Calculated properties

*SiBr3N(CH3)2 → *SiBr2N(CH3)2 + *Br on C54-TiSi2(111) (Si-terminated) | r²SCAN+rVV10//rev-vdW-DF2 (remark: not checked against measurements) | reaction energy with each species adsorbed separately: -1.03 eV
an adlayer of PhEt on Mo(111), 1.55 nm² cell, PhEt: ethylbenzene | rev-vdW-DF2 | WF at 3.9 per nm²: 3.07 eV | layer-averaged Bader charge of the adsorbates at a surface density of 3.9 nm⁻²: -0.53 e
non-crystalline In–Ga–Zn oxide with [In]:[Ga]:[Zn] = 4:1:1, O atom (bonded to 3 In and 1 Zn; 2.35 Å from the defect) at interstitial H (charge +1; as a hydroxyl; nearest metals In at 2.4 Å, In at 2.6 Å, In at 2.7 Å, Zn at 2.7 Å and In at 3.1 Å) | HSE06 on r²SCAN geometries (remark: such values missed their lab check; a learned potential made the glass) | ¹⁷O QCC (C_Q): 2.63 MHz
Mn–Y pair (neutral atoms, isolated), lowest-energy state found, μ > 0 for Y(δ+) polarity | scalar-relativistic r²SCAN | permanent dipole moment (PDM) at R = 1.2 Å: 0.17 D | permanent dipole moment (PDM) at R = 1.3 Å: 0.43 D | permanent dipole moment (PDM) at R = 1.4 Å: 0.79 D | permanent dipole moment (PDM) at R = 1.5 Å: 2.93 D | permanent dipole moment (PDM) at R = 1.6 Å: 2.93 D | permanent dipole moment (PDM) at R = 1.8 Å: 0.87 D
non-crystalline InGaZnO4 formed by cooling at 270 kelvin per picosecond, O atom (bonded to 2 Ga; to 1 In and 2 Ga without the defect; 3.45 Å from the defect) at an O vacancy (charge +2; the missing O was bonded to 1 In and 2 Zn; nearest metals Zn at 2.6 Å, Zn at 2.7 Å, In at 3.1 Å, Zn at 3.5 Å and Ga at 3.6 Å) | r²SCAN (remark: not checked against measurements; a learned potential made the glass; includes a lasting rearrangement of the glass; without the cell's charged background, about 0.2 eV higher per unit of positive charge; with the core hole its sign may differ) | initial-state chemical shift of the O 1s binding energy from its mean in the defect-free film: -0.35 eV | initial-state oxygen 1s core-electron binding energy minus that of the same atom without the defect: -0.15 eV
cubic Sc2O3, N substitutional on O neighboring the H interstitial (N_{O}–H_{i}), C1 geometry, q = 0 | PBEsol at r²SCAN's lattice | H–N bond length at the defect: 1.045 Å | d(H···O) from the defect H to the closest acceptor it faces: 1.892 Å
NH* on Co/Si-terminated CoSi(100) | rev-vdW-DF2 (remark: this method missed its lab check) | formation energy ΔE_f with respect to gaseous NH3 and H2: -0.11 eV
amorphous SiO2 with 4.1 OH per nm², N atom (in a molecule with no bond to the surface; bonded to H, C and Si) of intact adsorbed SiH2(NHtBu)2, coverage 0.69 per nm² | r²SCAN ΔSCF on r²SCAN+rVV10 geometries (remark: its lab check passed, but had no case like this; one small patch, and a learned potential made the glass; the surface is metastable, as it has a lower form) | N 1s XPS peak position on a binding-energy scale zeroed at the adsorbate-free surface's vacuum level and calibrated with one measured line: 403.41 eV
bare Rh(111), surface Rh atom (bonded to 9 Rh, and to C and Si of the adsorbate; 0.2 Å above the adsorbate-free surface's top heavy atom; one of 2 alike) beside reacted SiMe3(NHSiMe3) (split into C4H13NSi2 (on Rh) and 2 × CH3 (on Rh)), coverage 1.01 per nm² | r²SCAN+rVV10 (remark: other products may be lower) | minimum bond distance r_min(Rh–Rh): 2.63 Å | Rh-Rh bond length (max): 2.86 Å | interatomic distance of the Rh-C bond (substrate to adsorbate): 2.14 Å | interatomic distance of the Rh-Si bond (substrate to adsorbate): 2.27 Å
gaseous InCl2(OEt), name: dichloro(ethoxo)indium | CCSD(T)//ωB97X-D3(BJ) (remark: not checked against measurements; the ion is at best metastable) | adiabatic IP: 9.56 eV
CH3O(ads) on TiN(100), mixed N–Ti termination, surface cell area 1.07 nm² | optB88-vdW//rev-vdW-DF2 (remark: not checked against measurements) | ΔE_f per adsorbate at θ = 9.3 nm⁻² (ref. CH4(g), H2O(g), H2(g)): -0.14 eV | ΔE_f per adsorbate at θ = 10.2 nm⁻² (ref. CH4(g), H2O(g), H2(g)): 0.01 eV | ΔE_f per adsorbate at θ = 11.2 nm⁻² (ref. CH4(g), H2O(g), H2(g)): 0.14 eV
reaction acac* + HI* → Hacac* + I* on Ru(0001), Hacac: acetylacetone (enol), acac: acetylacetonate | harmonic transition-state theory on optB88-vdW//rev-vdW-DF2 (remark: the same calculation in rev-vdW-DF2 missed its lab check on barriers; a lower minimum lies just before the saddle) | log10 of the forward rate coefficient in s⁻¹ per surface site at 200 °C, for unit coverages of the reactants: 12.5 | log10 of the forward rate coefficient in s⁻¹ per surface site at 300 °C, for unit coverages of the reactants: 12.4 | log10 of the forward rate coefficient in s⁻¹ per surface site at 400 °C, for unit coverages of the reactants: 12.3
SiH2(NEt2)2 adsorbed on Si(111), with one H on each top Si atom, not dissociated, surface concentration 0.65E14 cm-2 | r²SCAN+rVV10 | deformation energy of the surface: 0.01 eV | deformation energy of the adsorbate: 0.06 eV | interaction energy between the distorted adsorbate and distorted surface: -0.58 eV | E_ads,nl (nonlocal dispersion part of the adsorption energy): -0.46 eV
B substituting for Si at the coincidence interface of tetragonal MoSi2(110) with Ta-terminated WC-type TaN(0001), one solute atom per 0.71 nm², matched at 4:9 surface cells, rotated by 0.1°, TaN strained by 2.8% and 2.5% | r²SCAN (remark: not checked against measurements; an idealized interface, with no sites tried inside the TaN; the host has moments that may be an artifact; the conductor would break within itself first) | FS segregation energy on the TaN side of the fracture with respect to substitutional solute in bulk MoSi2 (negative favors segregation): -1.02 eV
AlN(10-10), with one NH2 on each top Al and one H on each top N, band of the antisymmetric C-H stretch of CH3 bonded to N (the lower in wavenumber of 2 such; one mode per cell) at the reacting site after the step N-H* + Hf(NEtMe)4 → N-Hf(NEtMe)3* + HNEtMe, 0.9 nm² cell | rev-vdW-DF2 (remark: not checked against measurements; the product may have lower forms) | per-cell infrared absorption intensity for light polarized normal to the surface: 32 km/mol
isolated slab with 8 metal-atom layers built from bulk P42/nmc HfO2 in the (110) orientation, orientation given for a 3.6 × 3.6 × 5.2 Å bulk cell, top and bottom each with 2 × (O exchanged for 2 F) per 26 Å² | r²SCAN+rVV10 (remark: not checked against measurements; it may have no barrier to the lower form; only metastable) | layer-averaged cation Bader charge (cation layer 7, numbered from the side with the higher vacuum level): 2.67 e | layer-averaged cation Bader charge (cation layer 8, numbered from the side with the higher vacuum level): 2.76 e
wurtzite GaN co-doped with Zn (16.7% of cation sites) and Si (16.7% of cation sites), (0001)-oriented film at 0% biaxial strain, single Ga32Zn8Si8N48 special quasirandom structure | r²SCAN (remark: not checked against measurements) | piezoelectrically stiffened longitudinal sound velocity along the c axis: 8.31 km/s
reaction 5 CoSi(s) + Co(CO)4(g) → 3 Co2Si(s) + 2 SiO2(s) + 4 C(s) | rev-vdW-DF2 (remark: this method missed its lab check, putting depositions too far uphill) | ΔE_el for the reaction: -10.47 eV | Δ_rG at 200 °C, p_i = 1 bar for every gas: -8.65 eV | Δ_rG at 300 °C, p_i = 1 bar for every gas: -8.30 eV | Δ_rG at 400 °C, p_i = 1 bar for every gas: -7.95 eV
non-crystalline ZrSiO4, reaction Zr-O + H2O → Zr-OH + H-O of one molecule with one Zr-O bond, attack at Zr with 8 O nearest neighbors, breaking a typical 1.99 Å bond to O, which has 1 Si and 1 Zr as neighbors and a bond angle of 160° | rev-vdW-DF2 on r²SCAN+rVV10 geometries (remark: barely checked against measurements; a learned potential made the glass; other bonds change too; probably about 0.2 eV too low, to judge by coupled cluster on molecules; the search is unsure in glasses with a metal; includes the molecule's move from another atom, where it may react more easily; the attacked bond doesn't fully break; a higher saddle may lie on the way) | barrier to reaction from the molecule's energetically most favourable state beside the bond: 2.36 eV
ZnF2(110) with an extra ZnF2 formula unit, reaction Zn* + 2 F* + Al(CH3)3(g) → ZnF(CH3)(g) + AlF(CH3)2(g) at the added Zn atom (originally bonded to 5 F), 1.65 nm² surface cell | HSE06-D3(BJ)//r²SCAN+rVV10 (remark: r2SCAN+rVV10 missed its lab check on which materials etch) | ΔE_rxn per atom removed (overall reaction): 0.67 eV
amorphous ternary oxide containing indium and zinc in a mole ratio of 2 to 1, O atom (bonded to 3 In and 1 Zn; 3.87 Å from the defect) at interstitial H (charge +1; as a hydroxyl; nearest metals In at 2.6 Å, In at 2.6 Å, Zn at 2.7 Å, Zn at 2.8 Å and Zn at 3.0 Å) | r²SCAN (remark: such values missed their lab check; a learned potential made the glass; includes a lasting rearrangement of the glass; the sign means little, as η is near 1) | ¹⁷O QCC (C_Q): -3.09 MHz | η_Q: 0.92
natively oxidized Cu (modeled by Cu2O(100), 5.6 μ-OH/nm²) vs amorphous SiO2 (4.1 OH/nm²), initial uptake of MoCl5 after the inhibitor butanethiol (100 Pa; a layer with a one-molecule gap in each cell wherever it stays), 10 Pa precursor partial pressure | transition-state theory on r²SCAN+rVV10 (no better than guessing on published processes) (remark: this method missed its lab check on sticking probabilities; first steps on ideal surfaces, not a film's selectivity; one patch of a glass that a learned potential made; the slab has a lower form; this approach missed its lab check on selectivity; uptake on SiO2 may be too low; uptake on oxidised Cu may be too low) | log10 of the uptake rate on oxidised Cu over that on SiO2 at 250 °C: 0.9 | log10 of the uptake rate on oxidised Cu over that on SiO2 at 400 °C: 1.0 | log10 of the uptake rate on oxidised Cu over that on SiO2 at 550 °C: 0.7
monoclinic HfO2(001) between TiN(111) electrodes, mean line of the regular N atoms inside the electrode in a stack | PBEsol on r²SCAN geometries (remark: one small model of the interface) | σ of the initial-state N 1s core-level shifts over atoms: 0.04 eV
C2 adsorbed on the Ir(111) surface | rev-vdW-DF2 | Bader charge on the adsorbate (net): -0.72 e | adsorbate-induced work function change, one adsorbate per 1.03 nm²: -0.01 eV | highest unscaled harmonic adsorbate frequency ω_max: 1187 1/cm
amorphous ternary oxide containing indium and zinc in a mole ratio of 1 to 1, O atom (bonded to 2 In and 1 Zn at 2.01 to 2.24 Å), undefected host, quenched structure no. 2 | r²SCAN with semicore states (remark: such values missed their lab check; a learned potential made the glass; the sign means little, as η is near 1) | ¹⁷O QCC (C_Q): 3.31 MHz
pristine W(110), MoF6 adsorbed, 1.13 nm² supercell | r²SCAN+rVV10 | energy of molecular adsorption, with negative values meaning bound: -3.48 eV
a-Al2O3 with an OH site density of 7.2 sites/nm², inhibitor layer of 1,3-dimethylimidazol-2-ylidene (bound by IMe → IMe*), 1.11 nm² supercell | rev-vdW-DF2//r²SCAN+rVV10 (remark: r2SCAN+rVV10 missed its lab check on layers' densities and losses; one more molecule would fit; one patch of a glass that a learned potential made; the slab has a lower form) | reaction energy per additional molecule on increasing the coverage from 0 to 0.9 nm⁻²: -1.80 eV | reaction energy per additional molecule on increasing the coverage from 0.9 to 1.8 nm⁻²: -0.63 eV
gas-phase dissociation WO(OMe)2 → W(OMe)2 + O | CCSD(T)//ωB97X-D3(BJ) (remark: not checked against measurements; a ground state's spin is unsure) | BDE at 0 K: 7.47 eV
the gas-phase ion-pair formation e⁻ + GaH2F → GaHF⁺ + H⁻ + e⁻ | r²SCAN-D4//ωB97X-D3(BJ) (remark: not checked against measurements) | E_th (thermochemical, 0 K): 10.61 eV
Bi3Se4 in No. 166, r2SCAN-relaxed structure | r²SCAN + spin-orbit coupling (remark: without dispersion, so weakly bound layers or chains may lie too far apart) | resistivity–mean free path product for transport along a, constant-λ approximation: 30.5 ×10⁻¹⁶ Ω m² | c-axis ρ₀λ figure of merit in the constant-mean-free-path approximation: 78.9 ×10⁻¹⁶ Ω m² | ρ_0λ from the directionally averaged conductivity in the constant-mean-free-path approximation: 38.3 ×10⁻¹⁶ Ω m²
wet-etch step in which aqueous OH⁻ cleaves the Ge-H bond of the Ge cluster model Ge(GeH3)2F-H, 1 M etchant, 3 more waters treated explicitly, associative channel | PBE0-D3(BJ)/SMD//B3LYP-D4 (remark: this method missed its lab check) | relative Gibbs energy of the pre-reactive complex (25 °C, separated reactants as zero): 34.0 kJ mol⁻¹ | Gibbs energy change at 25 °C on going from the separated reactants to transition state 1 (Ge-O formation accompanied by 2 H transfers): 38.2 kJ mol⁻¹ | Gibbs free energy of the first intermediate (adduct) relative to the separated reactants at 25 °C: 3.1 kJ mol⁻¹ | relative Gibbs energy ΔG of INT2 (bond cleaved, incoming group bound to the central atom, 25 °C, separated reactants as zero): 85.2 kJ mol⁻¹ | ΔG(separated reactants → H-transfer TS3) at 25 °C: 85.5 kJ mol⁻¹ | Gibbs free energy of the product complex relative to the separated reactants at 25 °C: -11.5 kJ mol⁻¹
non-crystalline In–Ga–Zn oxide with [In]:[Ga]:[Zn] = 2:1:2, In atom (bonded to 5 O at 2.07 to 2.27 Å), undefected host, quenched structure no. 1 | r²SCAN with semicore states (remark: such values missed their lab check, which had only other elements; a learned potential made the glass) | ¹¹⁵In quadrupole coupling C_Q (eQV_zz/h): 234 MHz